Simulation summary

At the HISS+SOC level, Bi<sub>2</sub>Ca<sub>3</sub> (space group R-3, No. 148) (remark: doubtful: the gap is so narrow that the bands may be crossed or inverted) shows a calculated E<sub>g</sub> (direct) of 0.113 eV.